{"formula": "fluorite-type SiO₂", "sg": "Fm3̄m, No. 225", "xc": "non-SCC DFTB (tight binding)", "E − E(P212121) [meV/atom]": 1594}
{"formula": "TeO2", "sg": "P43212", "xc": "SevenNet-0 (machine-learned potential)", "E − E(P212121) [meV/atom]": 6.27}